First-principles data

formula & space group & system & method & IP [eV] \\
\hline
Sr$_{3}$GeO(001) surface & Pnma, no. 62 & slab thickness = 10.6 Å & HSE06 & 1.95 \\